{"compound": "O3-CrNaO2", "space_group": "R-3m", "system": "(10-11) surface, terminated by half a plane of Na, with O beneath, from the bulk band edges", "method": "r²SCAN+U", "ionization energy [eV]": 3.72}
{"compound": "AsLa2O2SbZn2", "space_group": "P4mm", "system": "(102) surface, Zn-terminated, with O and As beneath, from the bulk band edges", "method": "hybrid DFT (HSE06)", "ionization energy [eV]": 4.01}
{"compound": "Mo2O8Zr", "space_group": "Pmn21", "system": "(010) surface, terminated by half a plane of O, with O, Mo, 2 O, Zr, half a plane of O and O beneath, from the bulk band edges", "method": "hybrid DFT (HSE06)", "ionization energy [eV]": 11.15}
{"compound": "Ca5O14Te3", "space_group": "Cmce", "system": "(110) surface, Ca-terminated, with half a plane of Ca2O2 and O beneath, from the bulk band edges", "method": "DFT (r2SCAN)", "ionization energy [eV]": 5.56}
{"compound": "AgAsRb2S4", "space_group": "P-1", "system": "(10-1) surface, Ag-terminated, with Rb2S2 beneath, from the bulk band edges", "method": "r²SCAN+rVV10", "ionization energy [eV]": 4.83}
{"compound": "Be2GeP4Sn", "space_group": "I-4", "system": "(101) surface, P-terminated, with Be beneath, from the bulk band edges", "method": "hybrid DFT (HSE06)", "ionization energy [eV]": 5.48}
{"compound": "Cu2O4S", "space_group": "Fddd", "system": "(111) surface, Cu-terminated, with O beneath, from the bulk band edges", "method": "r²SCAN+rVV10", "ionization energy [eV]": 5.13}
{"compound": "KHgSbS3", "space_group": "C2/c", "system": "(111) surface, ending in S over Hg, from the bulk band edges", "method": "hybrid DFT (HSE06)", "ionization energy [eV]": 5.24}
{"compound": "La2O12S3", "space_group": "C2/c", "system": "(20-1) surface, terminated by half a plane of O, with O, La, O, O, S, O, SO2, O, S, O, O, La, O, 2 O and O beneath, from the bulk band edges", "method": "hybrid DFT (HSE06)", "ionization energy [eV]": 8.96}
{"compound": "AlGeTe3", "space_group": "P-31m", "system": "(0001) surface, ending in 3 Te over Ge, from the bulk band edges", "method": "r²SCAN+rVV10", "ionization energy [eV]": 5.53}
{"compound": "O4Se4TiY4", "space_group": "C2/m", "system": "(001) surface, O-terminated, with 2 Y beneath, from the bulk band edges", "method": "DFT (r2SCAN)", "ionization energy [eV]": 4.88}
{"compound": "Ba2YInSe5", "space_group": "Cmc21", "system": "(100) surface, ending in half a plane of Ba2YInSe5 over Ba2YInSe5, from the bulk band edges", "method": "r²SCAN+rVV10", "ionization energy [eV]": 5.03}
{"compound": "alpha-BrHfN", "system": "(001) surface, Br-terminated, with Hf beneath, from the bulk band edges", "method": "r²SCAN+rVV10", "ionization energy [eV]": 6.38}
{"compound": "F4K2Mn", "space_group": "I4/mmm", "system": "(101) surface, terminated by half a plane of F, with K beneath, from the bulk band edges", "method": "hybrid DFT (HSE06)", "ionization energy [eV]": 5.18}
{"compound": "CdS", "space_group": "R3m", "system": "(10-14) surface, Cd-terminated, with S beneath, from the bulk band edges", "method": "hybrid DFT (HSE06)", "ionization energy [eV]": 6.99, "observed": "CdS (phase not stated): ionisation energy = 7.26 eV (photothreshold)"}
{"compound": "CoNbO6Sr2", "space_group": "Fm-3m", "system": "(100) surface, CoNbO4-terminated, with Sr2O2 beneath, from the bulk band edges", "method": "r²SCAN+U", "ionization energy [eV]": 6.39}